{"compound": "wurtzite CoO(0001) with 5.7 bridging OH per nm² (a model of cobalt's native oxide) versus methylated amorphous SiO2 (a model of SiOCH), with 2.8 Si-CH3 and 1.4 OH per nm²", "system": "initial uptake of bis(ethylcyclopentadienyl)ruthenium after the inhibitor acetic acid (100 Pa; a layer with a one-molecule gap in each cell wherever it stays, which leaves SiOCH with none), P_prec = 10 Pa", "method": "transition-state theory on r²SCAN+rVV10 (no better than guessing on published processes)", "remark": "this method missed its lab check on sticking probabilities; first steps on ideal surfaces, not a film's selectivity; one patch of a glass that a learned potential made; the limits are for a further step that takes 1 s or no time; the slab may have a lower form; this approach missed its lab check on selectivity; uptake on SiOCH may be too high; uptake on oxidised Co may be too low", "lower bound on log₁₀(r_Co,ox/r_SiOCH) for oxidized Co at 150 °C": -5.1, "log10 of the oxidized-Co/SiOCH uptake rate ratio, upper limit, at 150 °C": -1.1}